Simulation summary

- TaPtSe2Te2 (P2/m): PBE density of states within about 0.2 eV of the Fermi level 0.600 states/eV per atom
- NiSi (Pmmn), uniaxially strained by +1.5% along [010]: r²SCAN density of states within about 0.2 eV of the Fermi level 0.254 states/eV per atom, mean Fermi velocity 6.047 10⁵ m/s
- CoNi3GeSi3 (Pm): LDA density of states within about 0.2 eV of the Fermi level 0.282 states/eV per atom
- MgAl (R-3m), cell parameters taken from InAl: LDA (remark: doubtful: it relaxed to a cell whose proportions differ from the given one's by over 8%) density of states within about 0.2 eV of the Fermi level 0.385 states/eV per atom, mean Fermi velocity 12.11 10⁵ m/s
- TlHF2 (P4/mmm): PBEsol density of states within about 0.2 eV of the Fermi level 0.093 states/eV per atom
- AgAuSn8 (C222): PBEsol density of states within about 0.2 eV of the Fermi level 0.462 states/eV per atom
- BaLaTi2O6 (Fm-3m), cell parameters taken from BaLaFe2O6: PBEsol density of states within about 0.2 eV of the Fermi level 0.216 states/eV per atom
- Mn2NiAuSb2 (R3m): revPBE density of states within about 0.2 eV of the Fermi level 0.226 states/eV per atom, spin polarisation near the Fermi level 58.19 %, largest spin moment on one atom 3.973 μB
- Ti2TaNi3Ge3 (Amm2), cell parameters taken from Ti2TaPd3Ge3: PBE density of states within about 0.2 eV of the Fermi level 0.640 states/eV per atom
- Mn2NCl (P3m1): AM05 density of states within about 0.2 eV of the Fermi level 0.801 states/eV per atom, mean Fermi velocity 1.887 10⁵ m/s, spin polarisation near the Fermi level 60.53 %, largest spin moment on one atom 2.944 μB
- TiN: LDA density of states within about 0.2 eV of the Fermi level 0.395 states/eV per atom, mean Fermi velocity 7.418 10⁵ m/s
- Ni2Ge (P6_3/mmc), external pressure of 6 GPa: LAK density of states within about 0.2 eV of the Fermi level 0.555 states/eV per atom
- NaIn (Fd-3m): r2SCAN+SOC density of states within about 0.2 eV of the Fermi level 0.165 states/eV per atom, mean Fermi velocity 6.740 10⁵ m/s
- dhcp Al: revPBE density of states within about 0.2 eV of the Fermi level 0.409 states/eV per atom, mean Fermi velocity 12.99 10⁵ m/s
- NiSi2 (Fm-3m): vdW-DF2 density of states within about 0.2 eV of the Fermi level 0.325 states/eV per atom, mean Fermi velocity 7.373 10⁵ m/s, shear modulus (Hill average) 39.50 GPa, Young's modulus (Hill average) 106.1 GPa, elastic constant C11 145.6 GPa, elastic constant C12 96.18 GPa
- rock-salt LaSe: MS2 density of states within about 0.2 eV of the Fermi level 0.571 states/eV per atom, mean Fermi velocity 7.244 10⁵ m/s
- NbWMo (P3m1), biaxially strained by -3% in the (0001) plane: SCAN (remark: doubtful: the average over energy may be far from the value at the Fermi level itself, and can even change the other way) density of states within about 0.2 eV of the Fermi level 0.451 states/eV per atom
- ZrTi4N5 (R-3m): r2SCAN+SOC density of states within about 0.2 eV of the Fermi level 0.406 states/eV per atom
- Ag5NiSn2 (Pmm2): vdW-DF density of states within about 0.2 eV of the Fermi level 0.404 states/eV per atom
- AlTaSe4 (P-6m2): LDA density of states within about 0.2 eV of the Fermi level 1.034 states/eV per atom
- AuCuNiSn (Pmm2): PW91 density of states within about 0.2 eV of the Fermi level 0.422 states/eV per atom
- HfVMn (Imma): PBE+SOC density of states within about 0.2 eV of the Fermi level 0.722 states/eV per atom
- Fe2Ni (P-3m1): LDA density of states within about 0.2 eV of the Fermi level 1.259 states/eV per atom, mean Fermi velocity 2.615 10⁵ m/s, spin polarisation near the Fermi level -75.01 %, largest spin moment on one atom 2.667 μB
- NiSnH3 (Cmcm): r2SCAN+rVV10 density of states within about 0.2 eV of the Fermi level 0.127 states/eV per atom